Computed values

Q: What does r²SCAN give for a Ga atom (bonded to 6 O; 3.53 Å from the defect) at an O vacancy holding one H (charge +1; as H on metal; the missing O was bonded to 3 Ga; nearest metals Ga at 1.6 Å, Ga at 2.8 Å, Ga at 3.0 Å, Ga at 3.1 Å and Ga at 3.3 Å) in amorphous Ga2O3 (a-Ga2O3) (remark: such values missed their lab check; a learned potential made the glass)?
A: The nuclear quadrupole coupling constant C_Q of ⁷¹Ga is -22.2 MHz and the quadrupolar asymmetry parameter ηQ is 0.45.